1. wurtzite GaN in P63mc, As on N's site next to interstitial H, charge +1, atom: As with 4 Ga at 2.27 to 2.28 Å, part of the defect: r2SCAN ΔSCF (remark: such values missed their lab check) As 3d XPS chemical shift vs. As on the Ga site (q = +2) -4.34 eV, initial-state term of ΔEB(As 3d) (reference: As on the Ga site, defect charge +2) -4.38 eV, final-state screening term in ΔEB(As 3d) relative to As_Ga(q = +2) 0.04 eV
2. cubic BAs in F-43m, interstitial H next to interstitial H, charge 0, atom: As with 4 B at 2.03 to 2.07 Å, 2.4 Å from the defect: HSE06 ΔSCF on r2SCAN geometries (remark: such values missed their lab check) change in arsenic 3d binding energy from its perfect-crystal value -0.18 eV
3. zinc-blende GaAs in F-43m, O on As's site next to interstitial H, charge 0, atom: As with 4 Ga at 2.43 to 2.44 Å, 3.3 Å from the defect: r2SCAN ΔSCF (remark: such values missed their lab check; one k-point can split like atoms by about 0.3 eV) change in arsenic 3d binding energy from its perfect-crystal value -0.12 eV, As 3d initial-state CLS vs. defect-free bulk -0.15 eV, ΔEB(As 3d) due to final-state effects (vs. the pristine host) 0.03 eV
4. Al2O3 on As-terminated In0.5Ga0.5As(001), As atom (bonded to 1 H at 1.51 Å, 1 Al at 2.44 Å, 1 Ga at 2.53 Å and 1 In at 2.65 Å; bonded to the added H; 1.4 Å into the In0.5Ga0.5As from the interface) at a regular As-As bond with added H (charge +1; 1.4 Å into the In0.5Ga0.5As from the interface) in a stack: r2SCAN ΔSCF on HSE06 geometries (remark: atoms' shifts narrowly missed their lab check; one small model of the interface; the alloy is an ordered stand-in) As 3d XPS chemical shift relative to the average binding energy inside defect-free In0.5Ga0.5As 0.59 eV
5. α-quartz SiO2 in P3221, As on Si's site next to Ge on Si's site, charge -1, atom: As with 4 O at 1.80 to 1.98 Å, part of the defect: PBEsol ΔSCF on r2SCAN geometries (remark: such values missed their lab check) As 3d XPS chemical shift vs. As on the Si site (q = +1) -4.61 eV
6. CuAu-I ordered GaInAs2 in P-4m2, defect pair of an arsenic-site vacancy and a hydrogen interstitial, In and Ga in alternate (001) planes (the real alloy is mostly random), charge +2, atom: As with 2 Ga at 2.49 Å and 2 In at 2.66 to 2.68 Å, 4.0 Å from the defect: PBEsol ΔSCF on r2SCAN geometries (remark: such values missed their lab check; one k-point can split like atoms by about 0.3 eV) change in arsenic 3d binding energy from its perfect-crystal value 0.50 eV
7. Si, defect pair of a substitutional arsenic impurity and a carbon interstitial, charge +1, atom: As with 4 Si at 2.39 to 2.42 Å, part of the defect: PBEsol ΔSCF on r2SCAN geometries (remark: such values missed their lab check; one k-point can split like atoms by about 0.3 eV) As 3d XPS chemical shift vs. As on the Si site (q = +1) -0.25 eV
8. InP, arsenic at the indium position, charge +2, atom: As with 4 P at 2.37 Å, part of the defect: HSE06 ΔSCF on r2SCAN geometries (remark: such values missed their lab check; one k-point can split like atoms by about 0.3 eV) As 3d XPS chemical shift vs. As on the In site (q = 0) 1.73 eV
9. HfO2/GaAs(110) stack, As atom (bonded to 4 Ga at 2.44 to 2.63 Å; 2.8 Å into the GaAs from the interface) in a stack: r2SCAN ΔSCF on HSE06 geometries (remark: atoms' shifts narrowly missed their lab check; one small model of the interface) As 3d core-electron binding energy shift (ΔCEBE), with the GaAs interior average set to zero 0.01 eV
10. Ge, defect pair of a substitutional arsenic impurity and a substitutional silicon impurity, at the measured lattice, charge +1, atom: As with 1 Si at 2.43 Å and 3 Ge at 2.50 Å, part of the defect: PBEsol ΔSCF on r2SCAN geometries (remark: such values missed their lab check; one k-point can split like atoms by about 0.3 eV; less sure, as charge may have moved towards the hole) As 3d XPS chemical shift vs. As on the Ge site (q = +1) 0.04 eV
11. pseudomorphic AlAs on GaAs(001), As atom (bonded to 2 Al at 2.45 Å and 2 Ga at 2.46 Å; 0.7 Å into the GaAs from the interface) in a stack: HSE06 ΔSCF (remark: atoms' shifts narrowly missed their lab check; one small model of the interface) As 3d core-electron binding energy shift (ΔCEBE), with the GaAs interior average set to zero -0.09 eV
12. AlAs, hydrogen interstitial, charge +1, atom: As with 1 H at 1.54 Å and 3 Al at 2.48 Å, 1.5 Å from the defect: r2SCAN ΔSCF (remark: such values missed their lab check) change in arsenic 3d binding energy from its perfect-crystal value 1.23 eV, As 3d initial-state CLS vs. defect-free bulk 1.20 eV, ΔEB(As 3d) due to final-state effects (vs. the pristine host) 0.03 eV
13. pseudomorphic Al0.25Ga0.75As on GaAs(001), As atom (bonded to 4 Ga at 2.45 to 2.46 Å; 0.7 Å into the GaAs from the interface) in a stack: HSE06 ΔSCF (remark: atoms' shifts narrowly missed their lab check; one small model of the interface; the alloy is an ordered stand-in) As 3d core-electron binding energy shift (ΔCEBE), with the GaAs interior average set to zero 0.01 eV
14. Al2O3 film on the In-terminated InAs(001) substrate, As atom (bonded to 4 In at 2.67 to 2.91 Å; 1.7 Å into the InAs from the interface) in a stack: PBEsol ΔSCF on HSE06 geometries (remark: atoms' shifts narrowly missed their lab check; one small model of the interface) As 3d core-electron binding energy shift (ΔCEBE), with the InAs interior average set to zero 0.03 eV, As 3d core-level shift in the initial-state approximation, referenced to the mean line inside the InAs 0.10 eV, final-state term of ΔEB(As 3d) relative to the mean line in the InAs interior -0.07 eV
15. rutile GeO2 in P42/mnm, As on Ge's site, charge -1, atom: As with 6 O at 2.02 to 2.03 Å, part of the defect: PBEsol ΔSCF on r2SCAN geometries (remark: such values missed their lab check) As 3d XPS chemical shift vs. As on the Ge site (q = +1) -2.70 eV